Simulation summary

## La6Au3N2 (I4/mmm)
r2SCAN meta-GGA results
interband ε2 at 3 eV: 6.0
interband ε2 at 5 eV: 7.6

## LaAu2Al (R-3m)
r2SCAN meta-GGA results
electronic density of states N(EF) with SO coupling: 0.72 per eV per atom